Calculated properties

ordered Hf0.5Zr0.5O2 (Pc, No. 7), N interstitial, polar orthorhombic phase, Hf and Zr in alternate (001) planes, charge +2, spin 1/2, about C1 symmetry, nucleus: O with 2 Hf at 2.14 to 2.30 Å, 2 Zr at 2.20 to 2.21 Å and 1 N at 2.36 Å, 2.36 Å from the atom with the most spin by hybrid DFT (HSE06) => principal ¹⁷O hyperfine value (smallest in size) -7.57 MHz, principal ¹⁷O hyperfine value (middle in size) -7.66 MHz, principal ¹⁷O hyperfine value (largest in size) -25.6 MHz, core-polarization part of the isotropic ¹⁷O hyperfine coupling 4.61 MHz
manganese–selenium neutral-atom pair in isolation, sign convention: + for a positive Se end, state: lowest found by scalar-relativistic r2SCAN => dipole moment (0.6 Å apart) 2.53 D, dipole moment (0.7 Å apart) 1.54 D, dipole moment (0.8 Å apart) 1.19 D, dipole moment (0.9 Å apart) 0.36 D, dipole moment (1 Å apart) -0.35 D, dipole moment (1.1 Å apart) 0.56 D
Ca3Tl5 (Cmcm, No. 63), relaxed using the r2SCAN functional, b the shortest axis and c the longest by r2SCAN+SOC + Boltzmann transport with a constant mean free path (remark: not checked against measurements) => transverse orbital magnetoresistance Δρ/ρ (averaged over three axes, with field times mean free path at 100 T nm) 4.2 %, transverse orbital magnetoresistance Δρ/ρ (averaged over three axes, with field times mean free path at 1000 T nm) 81 %, longitudinal orbital magnetoresistance Δρ/ρ (averaged over three axes, with field times mean free path at 100 T nm) 1.3 %, longitudinal orbital magnetoresistance Δρ/ρ (averaged over three axes, with field times mean free path at 1000 T nm) 23 %
NH on Te's site in free-standing monolayer 2H-MoTe2 by hybrid DFT (HSE06) (remark: such sites, shapes and spins missed their lab check) => net spin moment (charge 0) 0.0 μB
amorphous phase of In-Ga-Zn-O with 3:1:2 cation stoichiometry, O atom (bonded to 2 In and 1 Ga; 3.89 Å from the defect) at interstitial H (charge -1; as H on metal; nearest metals Zn at 1.8 Å, In at 1.9 Å, Zn at 2.5 Å, In at 2.7 Å and Ga at 3.3 Å) by HSE06 on r2SCAN geometries (remark: such values missed their lab check; a learned potential made the glass; usually not the lowest form at this charge; includes a lasting rearrangement of the glass) => quadrupole coupling C_Q of ¹⁷O -4.92 MHz
gas-phase reaction Ba(acnac)2 → Ba(acnac) + acnac, acnac: 4-methylamino-3-penten-2-onato by a collision-limit estimate on ωB97M-V//PBE0-D3(BJ) (remark: not checked against measurements) => log10 of an upper bound on the high-pressure rate constant in s⁻¹ (200 °C) -27.2, log10 of an upper bound on the high-pressure rate constant in s⁻¹ (300 °C) -18.9, log10 of an upper bound on the high-pressure rate constant in s⁻¹ (400 °C) -13.1
ZrCp(NMe2)3 adsorbed on β-Si3N4(0001) with 6.0 OH and 6.0 NH per nm², molecular adsorption, coverage 0.67 nm⁻² by ωB97M-V//r2SCAN+rVV10 (remark: not checked against measurements; the surface is metastable, as it has a lower form; at best metastable, as a reacted form is lower in r2SCAN+rVV10) => adsorption energy (negative if bound) -0.81 eV
hafnon (HfSiO4), F substituting for O, charge +1, atom: O with 1 Si at 1.59 Å and 2 Hf at 2.17 to 2.26 Å, 2.4 Å from the defect by DFT (r2SCAN) => Bader charge of O (ground state) -1.49 e, change in the Bader charge of O (from the perfect crystal) -0.01 e
low-density a-InGaZnO4 model with ρ = 5.53 g·cm⁻³, O atom (bonded to 1 Ga and 2 Zn at 1.82 to 1.90 Å), pristine, quenched model 6 by HSE06 on r2SCAN geometries (remark: such values missed their lab check; a learned potential made the glass) => quadrupole coupling C_Q of ¹⁷O 4.30 MHz
self-standing CeO2(110) film of 3 cationic layers derived from the bulk Fm-3m fluorite structure, pristine surface by r2SCAN+rVV10 (remark: not checked against measurements) => surface stress along the cell's 5.43 Å edge (positive if tensile) -0.06 N/m, surface stress perpendicular to the cell's 5.43 Å edge (positive if tensile) 4.23 N/m, magnitude of the shear surface stress along the cell's 5.43 Å edge 0.01 N/m
Al(CH3)3* dissociation into Al(CH3)2* and CH3* on Cu(111) by rev-vdW-DF2 (remark: this method missed its lab check; only an estimate, as no saddle converged) => activation barrier from the adsorbed reactant 0.23 eV, energy of the transition state relative to the gas-phase reactant -0.55 eV
otherwise adsorbate-free Si(001)(2×1), band of the bend of SiH bonded to Ge and two Si (2 modes per cell) at the reacting site before the step H* + H* → H2(g) (at the two atoms of one dimer (Si-H and Ge-H)), cell area 2.4 nm² by DFT-PBEsol (remark: not checked against measurements) => infrared intensity (per cell, field normal to the surface) 0.1 km/mol
clean copper (111) versus OH-terminated amorphous SiO2 (4.1 OH/nm²), initial uptake of dicarbonyl(methylcyclopentadienyl)(nitrosyl)molybdenum with no inhibitor, 10 Pa precursor partial pressure by transition-state theory on r2SCAN+rVV10 (no better than guessing on published processes) (remark: this method missed its lab check on sticking probabilities; first steps on ideal surfaces, not a film's selectivity; one patch of a glass that a learned potential made; the slab has a lower form; this approach missed its lab check on selectivity) => log10 of the uptake rate on Cu(111) over that on SiO2 (150 °C) 13.4, log10 of the uptake rate on Cu(111) over that on SiO2 (250 °C) 11.2
V_O near the SiO2/GaN interface on the polar faces of GaN, interface 2, GaN (000-1) (N face)/amorphous SiO2, d = 2.7 Å into the SiO2, site bonded to 2 Si atoms by hybrid DFT (HSE06) (remark: one site in one model) => net spin moment (charge state 0) 0.00 μB, shortest distance across the vacancy, Si-Si (charge state 0) 2.39 Å
the reaction (CH3)3CNH2* → (CH3)3CNH* + H* on Mo/Si-terminated tetragonal MoSi2(110) by harmonic transition-state theory on r2SCAN+rVV10//rev-vdW-DF2 (remark: the same calculation in rev-vdW-DF2 missed its lab check on barriers) => log10 of the forward rate constant in s⁻¹ (200 °C) -0.8, log10 of the forward rate constant in s⁻¹ (300 °C) 1.5, log10 of the forward rate constant in s⁻¹ (400 °C) 3.2, log10 of the backward rate constant in s⁻¹ (300 °C, per site at unit coverages) 2.0, log10 of the reaction probability per collision from the gas (300 °C) -3.8
Ru (P63/mmc), Cu on Ru's site at the coherent twin boundary on (10-12) by DFT (r2SCAN) => Bader charge of Cu (on the tighter site in the fault plane) 0.03 e, distance from Cu to its nearest atom (on the tighter site in the fault plane) 2.523 Å, Bader charge of Cu (far from the fault) 0.07 e, distance from Cu to its nearest atom (far from the fault) 2.645 Å, relaxation volume (far from the fault) -1.2 Å³
supported W_2 cluster on 1L HfS2 (1T polytype), lowest total energy among the structures sampled, no cluster-surface reaction by r2SCAN+rVV10 (remark: this method missed its lab check; rests on an intact structure that is metastable against reacting with the surface) => binding energy per atom against isolated adatoms (positive if bound) -0.38 eV, energy to detach one atom as an isolated adatom -0.76 eV, energy per atom relative to the bulk metal 4.39 eV, binding energy per atom against free atoms (positive if bound) 3.96 eV
[Mg(H2PO4)(H2O)5]+ in aqueous media, octahedral, singlet, ligand bound by 1 phosphoryl O, protonated at phosphoryl O ×2; ligand, in any protonation state: phosphate by B3LYP-D4/C-PCM with no outer waters => highest harmonic wavenumber 3842 cm-1
gaseous ScH2⁻, singlet, anion of: scandium dihydride by ωB97X-D3(BJ) => Hirshfeld charge on the Sc atom -0.41 e, Hirshfeld charge on each H atom -0.30 e
the gas-phase dissociation Ru(allyl)Cl(CO)3⁻ (rearranged) → Ru(allyl)(CO)3 + Cl⁻ by ωB97M-V//ωB97X-D3(BJ) (remark: not checked against measurements) => dissociation energy at 0 K 1.00 eV
bare monoclinic HfO2(-111), surface O atom (bonded to 3 Hf; 2.5 Å below the surface's top heavy atom; one of 3 alike) by r2SCAN ΔSCF on r2SCAN+rVV10 geometries (remark: its lab check passed, but had no case like this) => core-level O 1s binding energy (from the vacuum level, calibrated to one measured line) 535.28 eV, core-level O 1s binding-energy shift (relative to the substrate's own line) -0.21 eV, initial-state part of the O 1s shift (relative to the substrate's own line) -0.30 eV, final-state (screening) part of the O 1s shift (relative to the substrate's own line) 0.09 eV
rhombohedral MoS2, H interstitial by G0W0@r2SCAN + r2SCAN+rVV10 relaxation energies (remark: a lower state may be missing; a charge may not be stable; not converged with the cell's size; not checked against measurements) => transition level above valence band (+1/0) 0.85 eV, transition level above valence band (0/-1) 1.08 eV
gas-phase abstraction Ru(cymene)(tmm) + H → Ru(cyclo[C(C(CH3)2)CHCHC(CH3)CHCH])(tmm) + H2, cymene: p-cymene, tmm: trimethylenemethane by ωB97M-V//ωB97X-D3(BJ) (remark: this method missed its lab check on activation energies) => activation enthalpy at 298 K (from separated reactants, doublet path) 15.8 kJ/mol
perovskite SrHfO3 with 1 Sc for Hf and 1 Ta for Hf in 8 formula units, lowest arrangement found, stress-free, space group P-1, pseudocubic axes a ≤ b ≤ c, single domain at 0 K and fixed strain by r2SCAN+rVV10 with PBEsol's Born charges and ε∞ (remark: this method missed its lab check) => mean static permittivity 30.0, static permittivity along a 28.9, static permittivity along b 30.8, static permittivity along c 30.3
180° domain wall on (100) in polar orthorhombic (Pca21) ZrO2, with the tetragonal pattern reversed and the polar layers in register by r2SCAN+rVV10 (remark: not checked against measurements) => calculated band gap (of a single domain, on the supercell's k-mesh) 4.40 eV, calculated band gap (with the walls, on the supercell's k-mesh) 4.42 eV, valence band edge relative to a single domain's -0.03 eV, conduction band edge relative to a single domain's -0.01 eV
Pca2₁ Hf0.5Zr0.5O2 with 3.12% Ca on cation sites, compensated by vacancies on 1.56% of O sites, +2% biaxial strain relative to the polar phase's (001) plane, lowest-energy orientation for this phase, one Zr16Hf15CaO63 SQS cell by DFT-PBEsol (remark: not checked against measurements) => energy relative to the polar Pca21 film -14.1 meV per formula unit
Co (P63/mmc, No. 194), (0001) cleavage through a layer of substitutional Zr on Co sites, 1 Zr per 4 primitive in-plane unit cells (planar density 4.78 × 10¹⁴ cm⁻²), electrically neutral cell, fracture plane between layers initially 1.98 Å apart by r2SCAN+rVV10 on rescaled PBEsol geometries (remark: the same calculation in PBEsol missed its lab check) => change in the relaxed work of separation per Zr atom (its segregation energy from the crystal to the new surface, negative if it embrittles) -1.22 eV, relative change in the relaxed work of separation (from the pure crystal's) -18.2 %
HfCl4 on the bare (110) surface of rutile SnO2, molecular adsorption, coverage 0.78 nm⁻² by RPA@PBEsol//r2SCAN+rVV10 (remark: not checked against measurements; partly dissociated, with a bond stretched by over 18%; depends on the slab's thickness; at best metastable, as a reacted form is lower in r2SCAN+rVV10) => adsorption energy (negative if bound) -2.94 eV
gaseous TaF4(OtBu), name: (tert-butoxo)tetrafluorotantalum by ωB97X-D3(BJ) => zero-point energy 3.688 eV
LiHg3 (P63/mmc, No. 194), DFT-r2SCAN optimised crystal structure by hybrid DFT (HSE06) => ballistic conductance per area (across the (0001) plane) 0.658 ×10¹⁵ S/m², ballistic conductance per area (across the (10-10) plane) 0.542 ×10¹⁵ S/m², ballistic conductance per area (across the (11-20) plane) 0.557 ×10¹⁵ S/m², ballistic conductance per area (across the (10-11) plane) 0.635 ×10¹⁵ S/m²
SrTiO3 (perovskite), (110) film clamped to the lattice of BaSnO3, space group Cc, pseudocubic axes a ≤ b by PBEsol on r2SCAN+rVV10 geometries (remark: not checked against measurements) => mean Born effective charge of O along a -2.84 e, mean Born effective charge of O along b -2.84 e, mean Born effective charge of O along c -2.60 e
amorphous WO3 slab with a surface OH density of 4.1 per nm², modeling the native oxide on tungsten, reaction aniline → C6H7N(H)* (in which the surface's O-H bond parts, with what it took from the surface in brackets), 1.46 nm² supercell by r2SCAN+rVV10 (remark: not checked against measurements; one patch of a glass that a learned potential made) => reaction energy (from the separated reactants to the adsorbed products) -1.31 eV